Simulation summary

Na2SiSe3 [P21/c]
functional: r²SCAN
mean atomic volume: 26 Å^3/atom

Ga2Al4P3Sb3 [P-4m2], -3.6% biaxial strain in the (001) plane
functional: r²SCAN
mean atomic volume: 24 Å^3/atom

Zr2PdAg3Al2 [P3m1]
functional: HSEsol
mean atomic volume: 18 Å^3/atom

TiSiO4 [P21]
functional: GGA-PBEsol
mean atomic volume: 18 Å^3/atom

Ge6Se5Te [C2/m], under 2 GPa pressure
functional: GGA-PBEsol
mean atomic volume: 22 Å^3/atom

NaLi2AcBi2 [P-3m1]
functional: GGA-PBEsol
mean atomic volume: 27 Å^3/atom

PbSrTi2O6 [P4/mmm]
functional: GGA-PBEsol
mean atomic volume: 12 Å^3/atom

NiTe2O6F2 [P-3]
functional: rev-vdW-DF2
mean atomic volume: 13 Å^3/atom

YAlCl6 [C2], +1% (001) biaxial strain
functional: r²SCAN+D3(BJ)
mean atomic volume: 26 Å^3/atom

SnV3S5Te3 [P3m1]
functional: r²SCAN+D3(BJ)
mean atomic volume: 22 Å^3/atom

Co4Al3Ni [Immm]
functional: r²SCAN
mean atomic volume: 12 Å^3/atom

chalcopyrite CdGeAs2, -0.75% (110) biaxial strain
functional: PET-OMat-S (machine-learned potential)
mean atomic volume: 26 Å^3/atom